monoclinic C14H10CdN6O6 [C2/c] by r2SCAN+rVV10 => avg. Bader charge (Cd) 1.36 e, avg. Bader charge (C) 0.32 e, avg. Bader charge (O) -0.58 e, avg. Bader charge (N) -0.58 e, avg. Bader charge (H) 0.11 e
rhombohedral RbNiVO4 [R-3] by r2SCAN+U => avg. Bader charge (Rb) 0.87 e, avg. Bader charge (Ni) 1.39 e, avg. Bader charge (V) 2.26 e, avg. Bader charge (O) -1.13 e
O3-NaCrO2 [R-3m] by r2SCAN+U => avg. Bader charge (Na) 0.86 e, avg. Bader charge (Cr) 1.82 e, avg. Bader charge (O) -1.34 e
trigonal LiAg(BF4)2 [P-3m1] by r2SCAN => avg. Bader charge (Li) 0.93 e, avg. Bader charge (Ag) 0.85 e, avg. Bader charge (B) 2.52 e, avg. Bader charge (F) -0.85 e
Ca4Pd2Ga3 [C2/m] by r2SCAN => avg. Bader charge (Ca) 1.28 e, avg. Bader charge (Pd) -1.39 e, avg. Bader charge (Ga) -0.77 e
Ca2NiRhSn4 [Amm2] by r2SCAN => avg. Bader charge (Ca) 1.36 e, avg. Bader charge (Ni) -0.68 e, avg. Bader charge (Rh) -1.16 e, avg. Bader charge (Sn) -0.22 e
tetragonal MnCo8 [I4/mmm] by r2SCAN => avg. Bader charge (Mn) 0.50 e, avg. Bader charge (Co) -0.06 e
monoclinic LiBa2OsN4 [P2_1/m] by r2SCAN => avg. Bader charge (Li) 0.87 e, avg. Bader charge (Ba) 1.44 e, avg. Bader charge (Os) 1.80 e, avg. Bader charge (N) -1.39 e
rhombohedral Co4ZnGe2 [R-3m] by r2SCAN => avg. Bader charge (Co) -0.07 e, avg. Bader charge (Zn) 0.31 e, avg. Bader charge (Ge) -0.01 e
tetragonal La2Pt3AgAl4 [P-4m2] by r2SCAN => avg. Bader charge (La) 1.60 e, avg. Bader charge (Pt) -2.91 e, avg. Bader charge (Ag) -1.10 e, avg. Bader charge (Al) 1.66 e
tetragonal Zr2VNi [P4/mmm] by r2SCAN => avg. Bader charge (Zr) 1.02 e, avg. Bader charge (V) -0.55 e, avg. Bader charge (Ni) -1.48 e
monoclinic Sc2CoP [P2_1/m] by r2SCAN => avg. Bader charge (Sc) 1.51 e, avg. Bader charge (Co) -1.34 e, avg. Bader charge (P) -1.68 e
tetragonal Sc2MgRh4Ga [P4/mmm] by r2SCAN => avg. Bader charge (Sc) 1.58 e, avg. Bader charge (Mg) 1.57 e, avg. Bader charge (Rh) -1.27 e, avg. Bader charge (Ga) 0.35 e
orthorhombic ZrIr6Zn5 [Cmmm] by r2SCAN => avg. Bader charge (Zr) 1.82 e, avg. Bader charge (Ir) -0.78 e, avg. Bader charge (Zn) 0.58 e
TaW2Se2S4 [P3m1] by r2SCAN+rVV10 => avg. Bader charge (Ta) 1.54 e, avg. Bader charge (W) 1.49 e, avg. Bader charge (Se) -0.77 e, avg. Bader charge (S) -0.74 e
monoclinic Rb2CrO3 [C2/c] by r2SCAN+U => avg. Bader charge (Rb) 0.84 e, avg. Bader charge (Cr) 1.96 e, avg. Bader charge (O) -1.21 e
monoclinic Ca2Ni [C2/m] by r2SCAN+rVV10 => avg. Bader charge (Ca) 1.04 e, avg. Bader charge (Ni) -2.07 e
orthorhombic Y4AsTe3 [Cmmm] by r2SCAN+rVV10 => avg. Bader charge (Y) 1.67 e, avg. Bader charge (As) -2.13 e, avg. Bader charge (Te) -1.52 e
tetragonal ScZr2Ru5Si2 [P4/mbm] by r2SCAN => avg. Bader charge (Sc) 1.52 e, avg. Bader charge (Zr) 1.72 e, avg. Bader charge (Ru) -1.27 e, avg. Bader charge (Si) 0.71 e
tetragonal CaY2Mg5 [I4/mmm] by r2SCAN => avg. Bader charge (Ca) 1.17 e, avg. Bader charge (Y) 0.92 e, avg. Bader charge (Mg) -0.60 e
Dy4NiGa12 [Im-3m] by r2SCAN => avg. Bader charge (Dy) 1.41 e, avg. Bader charge (Ni) -0.47 e, avg. Bader charge (Ga) -0.43 e
orthorhombic Ba2RhCu [Amm2] by r2SCAN => avg. Bader charge (Ba) 1.05 e, avg. Bader charge (Rh) -1.37 e, avg. Bader charge (Cu) -0.73 e
Li4Si2H [Cmmm] by r2SCAN => avg. Bader charge (Li) 0.86 e, avg. Bader charge (Si) -1.25 e, avg. Bader charge (H) -0.93 e
tetragonal Sr2Au3ZnSb4 [P-4m2] by r2SCAN+rVV10 => avg. Bader charge (Sr) 1.48 e, avg. Bader charge (Au) -0.84 e, avg. Bader charge (Zn) 0.23 e, avg. Bader charge (Sb) -0.17 e